We ran LAK on r²SCAN geometries on an In atom (bonded to 5 O at 2.09 to 2.22 Å) in amorphous multicomponent oxide with In, Ga and Zn cations in a mole ratio of 2:2:1 (no defects, quench #4) (remark: such values missed their lab check, which had only other elements; a learned potential made the glass) and found that its ¹¹⁵In quadrupole coupling C_Q (eQV_zz/h) is 122 MHz.

When Mo(CO)6 adsorbed on a full inhibitor layer of aniline (bound by aniline + OH* → C6H6N* + H2O; 4.5 per nm²), less one molecule per cell, on amorphous Al2O3 with 7.2 OH per nm² (1.11 nm² cell) is calculated with transition-state theory on r²SCAN+rVV10 (remark: not checked against measurements; one patch of a glass that a learned potential made; the slab has a lower form; with estimated vibrations), the Arrhenius desorption activation energy of the intact molecule at 250 °C is 0.36 eV, the log10 of the prefactor of molecular desorption in s⁻¹ at 250 °C is 16.4, the lg(k_des/s⁻¹), molecular desorption, T = 150 °C is 12.1 and the lg(k_des/s⁻¹), molecular desorption, T = 250 °C is 12.9.

We ran HISS on a defect of charge +2 consisting of holes self-trapped as a peroxide in an amorphous oxide of indium, gallium and zinc in the atomic ratio 5:1:3 (on atoms at most a few Å from an O site at the VB maximum, starting bond distances to Zn/In/In = 2.00/2.09/2.14 Å) (remark: a learned potential made the glass; not checked against measurements, and a related check on crystals missed; a single hole may be bound too weakly; one site in one model) and found that its defect correlation energy U_eff is -0.68 eV.

We ran PBEsol on As substituting for Hf in m-HfO2 (charge state -1) and found that its 7th shortest As–O interatomic distance is 2.61 Å and its As–O stretching force constant for the 7th nearest O atom is -0.9 eV/Å².

When the Σ43 (335)[1-10] symmetric tilt grain boundary in bcc W is calculated with RPBE (remark: not checked against measurements), the work of separation is 4.85 J m⁻².

When the reaction SiH2Cl2(g) → SiH2Cl* + Cl* (dissociative adsorption) at two neighbouring atoms of a step's edge (bare C and bare C) on otherwise H-covered 4H-SiC(0001) with bilayer steps (2.62 nm² cell) is calculated with r²SCAN+rVV10 (remark: not checked against measurements), the pre-reaction adsorption energy, negative when bound is -0.33 eV and the energy of the product relative to the separated reactants is -1.55 eV.

We ran RPBE on zirconium at the coincidence interface of copper (111) with silicon-terminated 3C-SiC(111) (areal solute density 1/0.72 nm⁻², commensurate 13:9 surface cells, θ = 13.9°, ε(SiC) = -1.4%, -1.4%) (remark: the same calculation in r2SCAN missed its lab check; an idealized interface, with no sites tried inside the SiC; the conductor would break within itself first; includes a transfer of charge that parted faces wouldn't have) and found that its change in Griffith work of interfacial separation per solute atom (Rice-Wang, negative if embrittling), solute on the SiC fracture surface is 0.55 eV.

When Sb substituting for Al in wurtzite AlN (defect charge -2, conc. 1E20 cm-3, w/o free-carrier scattering, directional avg.) is calculated with r²SCAN + T-matrix and Boltzmann transport (remark: this method missed its lab check on dopants that give free carriers; the defect's scattering is probably a little low), the κ_ph at 300 K for a 20 nm phonon-boundary scattering length is 23.6 W/m·K, the κ_ph at 300 K for a 100 nm phonon-boundary scattering length is 40.5 W/m·K and the κ_ph at 300 K for a 1000 nm phonon-boundary scattering length is 54.3 W/m·K.

When Si-C bond breaking by HF2⁻ in the water-solvated Si(OH)2F-CH3 cluster model of a low-permittivity organosilicate (with 3 extra water molecules treated explicitly, 1 mol L⁻¹ etchant, direct pathway involving no adduct) is calculated with ωB97M-V/SMD//B3LYP-D4 (remark: this method missed its lab check), the electronic complexation energy (reactant complex minus separated reactants) is -54.0 kJ mol⁻¹, the electronic energy of the transition state relative to the separated reactants (Si-F forms, Si-C breaks and H transfer) is 79.8 kJ/mol and the ΔE_el(separated reactants → product complex) is -165.2 kJ mol⁻¹.

When a free-standing (100) slab, 0.75 nm thick, of RuAl [Pm-3m, cubic] (thickness 5 atomic layers, two Al-terminated surfaces, plus an ordered top-side Cl adlayer, areal density 5.6 at./nm², T = 300 K, I ∥ [011]) is calculated with PBEsol on rescaled r²SCAN geometries (remark: not checked against measurements), the ballistic Landauer conductance per unit width at μ − E_F = -0.2 eV is 8.15 G₀/nm, the ballistic Landauer conductance per unit width at μ − E_F = -0.1 eV is 7.29 G₀/nm, the ballistic Landauer conductance per unit width at μ − E_F = +0.1 eV is 5.12 G₀/nm and the ballistic Landauer conductance per unit width at μ − E_F = +0.2 eV is 5.29 G₀/nm.

When an In atom (bonded to 5 O; 3.91 Å from the defect) at an O vacancy (charge 0; the missing O was bonded to 3 Ga; nearest metals Ga at 1.6 Å, Ga at 1.8 Å, Ga at 2.4 Å, Zn at 2.7 Å and Ga at 3.5 Å) in amorphous multicomponent oxide with In, Ga and Zn cations in a mole ratio of 1:2:1 is calculated with r2SCAN (remark: not checked against measurements; a learned potential made the glass; with the core hole its sign may differ), the initial-state In 1s binding energy relative to the average for indium in the defect-free film is 0.28 eV and the In 1s binding energy shift without final-state effects, relative to the same atom in the absence of the defect is 0.13 eV.

We ran PBEsol on HSE06 geometries on Al on Hf's site in HfZrO4 [Pc] (polar orthorhombic phase, Hf and Zr in alternate (001) planes, charge 0, spin 1/2, about C1 symmetry, nucleus: O with 1 Al at 1.97 Å, 1 Hf at 2.04 Å and 1 Zr at 2.17 Å, 2.46 Å from the atom with the most spin) (remark: a lower, rearranged state exists) and found that its isotropic ¹⁷O HFCC is -16.4 MHz, its anisotropic ¹⁷O hyperfine coupling constant b (A∥ = a + 2b) is -27.3 MHz, its eQV_zz/h at the ¹⁷O nucleus is -1.92 MHz and its Voronoi spin population of the atom is 0.175 electrons.

When a pair of neutral N and Re atoms in vacuum (lowest state found, head-on (180° c.m. scattering), c.m. energies) is calculated with scalar-relativistic ωB97M-V (remark: not checked against measurements; lacks spin-orbit coupling, which matters here), the turning-point distance for a collision energy of 1 eV is 1.309 Å, the turning-point distance for a collision energy of 3 eV is 1.273 Å, the turning-point distance for a collision energy of 10 eV is 1.185 Å, the turning-point distance for a collision energy of 30 eV is 1.046 Å and the turning-point distance for a collision energy of 100 eV is 0.851 Å.

When gaseous Co(acac)3⁺ (cation of: tris(acetylacetonato)cobalt) is calculated with ωB97M-V//ωB97X-D3(BJ), the spin degeneracy of the electronic ground state is 2.

When adsorbed I2 on Si-terminated NbSi2(10-12) is calculated with rev-vdW-DF2 (remark: this method missed its lab check; some starts fell apart, so it may be short-lived), the ΔE_ads (negative for stable adsorption) is -0.74 eV and the formation energy relative to HI(g) and H2(g) is -0.72 eV.

We ran optB88-vdW//rev-vdW-DF2 on the reaction Ru(CH2CHCHCH2)(PhEt)* → Ru(CH2CHCHCH)(PhEt)* + H* on Ru(0001) precovered with 10.1 H per nm² (1.59 nm² cell, PhEt: ethylbenzene) (remark: the same calculation in rev-vdW-DF2 missed its lab check on clean surfaces' barriers; the barrier may be far too high, as the path may not begin at the reactant's lowest pose; the search may have missed a lower arrangement of the layer) and found that its barrier height from the adsorbed reactant to the transition state is 1.10 eV, its energy of the activated complex relative to the reactant in the gas phase is -1.65 eV and its coverage-induced shift of the transition-state energy from its clean-surface value, both relative to the gas phase is 0.95 eV.